At the r2SCAN+rVV10//rev-vdW-DF2 level, COOH* -> CO2* + H* on RhSi(011) with the MnP structure, Si-terminated, in the b < a < c setting (remark: not checked against measurements) shows a ΔrE for separately adsorbed species of -0.19 eV.

According to optB88-vdW//rev-vdW-DF2, the dissociation of adsorbed CH2CCHC into adsorbed CH2CCC and H on the Ni/Si-terminated NiSi(111) surface (remark: not checked against measurements) has a ΔrE for separately adsorbed species of -0.20 eV.

According to optB88-vdW//rev-vdW-DF2, TiF4(ads) → TiF3(ads) + F(ads) on Si-terminated C54-phase TiSi2(111) (remark: this method puts whole depositions too far uphill) has a ΔrE for separately adsorbed species of -0.18 eV.

At the r2SCAN+rVV10 level, the reaction InMe3 → InC2H6* + CH3* (InMe3 = trimethylindium) on non-crystalline Al2O3 with 7.2 surface OH groups per square nanometer (surface cell area 1.11 nm²) (remark: not checked against measurements; one patch of a glass that a learned potential made; the slab has a lower form) shows an energy change from isolated reactants to adsorbed products, surface annealed of -1.51 eV.

According to RPBE//rev-vdW-DF2, Ru(CH3)Cl(CO)3* → RuCl(CO)3* + CH3* on Al-terminated RuAl(100) (remark: this method puts whole depositions too far uphill) has a ΔrE for separately adsorbed species of -0.80 eV.

At the optB88-vdW//rev-vdW-DF2 level, the step AlCl3(ad) + [Ni(tmeda)Cl2](ad) → AlCl4(ad) + [Ni(tmeda)Cl](ad) at the Al/Ni-terminated (110) face of NiAl (tmeda: tetramethylethylenediamine) (remark: this method puts whole depositions too far uphill) shows a ΔrE for separately adsorbed species of -0.59 eV.

According to rev-vdW-DF2 on r2SCAN+rVV10 geometries, the reaction Si-N + H2 → Si-H + H-N of one molecule with one Si-N bond in amorphous Si2N2O (at one 1.69 Å bond picked as typical, with the attacked Si bonded to 1 O and 3 N, and the leaving N to 3 Si at angles of 90° and 156° to the bond) (remark: the same calculation in r2SCAN+rVV10 missed its lab check on reaction energies; a learned potential made the glass; the attacked bond doesn't fully break) has a reaction energy relative to the gas-phase molecule and the pristine glass (negative = exothermic) of 2.02 eV.

At the optB88-vdW//rev-vdW-DF2 level, OH* → H* + O* on O-precovered Ru(0001) (7.9 O atoms/nm²) (supercell area of 1.02 nm²) (remark: not checked against measurements) shows a ΔrE for separately adsorbed species of 0.16 eV.